First-principles data

α-CuGaO2(11-20) slab, 5.9-Å-thick slab by DFT-PBEsol → surface energy 1.04 J/m2
wurtzite AlP(10-10) slab (P6_3mc), 10.0-Å-thick slab by SevenNet-l3i5+D3(BJ) (machine-learned potential) → surface energy 1.04 J/m2
NiAgAl2(11-20) slab (R-3m), 7.0-Å-thick slab by EAM (force field) → surface energy 1.22 J/m2
CuAl2-type Zr2Ni(101) slab, 10.2-Å-thick slab by EAM (force field) → surface energy 1.90 J/m2
Ga2AlAs2Sb (P3m1), (11-20) surface, 6.3 Å film by DFT-PBE → surface energy 0.56 J/m2
B2 RuTi (Pm-3m), (110) surface, 17.2 Å film by PET-OMAD-S (machine-learned potential) → surface energy 2.61 J/m2
TaP4(101) slab (P4/mmm), 10.8-Å-thick slab by LDA (VWN) (remark: doubtful: it includes the strain energy of another functional's geometry) → surface energy 1.07 J/m2
L11 PtCo(11-20) slab, 8.1-Å-thick slab by DFT-PBE → surface energy 1.98 J/m2